Simulation summary

low-density a-InGaZnO4 (ρ = 4.75 g/cm³), Ga atom (neighbours O at 1.84, 1.85, 1.85 and 1.91 Å; nearest metal Ga at 3.06 Å; 4.77 Å from the defect) at an O vacancy (charge +1; the missing O was bonded to 1 In and 1 Ga; nearest metals Ga at 1.9 Å, In at 1.9 Å, In at 3.2 Å, Zn at 3.5 Å and Zn at 3.9 Å)
functional: HSE06 on r²SCAN geometries
remark: not checked against measurements; a learned potential made the glass; this method's Ga and In couplings were 30 to 70% too small in two measured radicals; the isotropic part lacks core polarization; this form is never the stable one in HSE06
isotropic ⁶⁹Ga hyperfine coupling: 16.7 MHz
principal ⁶⁹Ga hyperfine value (smallest in size): 14.3 MHz
principal ⁶⁹Ga hyperfine value (middle in size): 14.5 MHz
principal ⁶⁹Ga hyperfine value (largest in size): 21.2 MHz

amorphous form of Ga2O3, Ga atom (neighbours O at 1.84, 1.90 and 1.94 Å; H at 1.69 Å; nearest metal Ga at 2.82 Å; 1.66 Å from the defect) at an O vacancy holding one H (charge 0; as H on metal; the missing O was bonded to 3 Ga; nearest metals Ga at 1.7 Å, Ga at 2.0 Å, Ga at 2.2 Å, Ga at 3.0 Å and Ga at 3.4 Å)
functional: HSE06 on r²SCAN geometries
remark: not checked against measurements; a learned potential made the glass; this method's Ga and In couplings were 30 to 70% too small in two measured radicals; the isotropic part lacks core polarization; this form is never the stable one in HSE06
isotropic ⁶⁹Ga hyperfine coupling: 851 MHz
principal ⁶⁹Ga hyperfine value (smallest in size): 806 MHz
principal ⁶⁹Ga hyperfine value (middle in size): 819 MHz
principal ⁶⁹Ga hyperfine value (largest in size): 928 MHz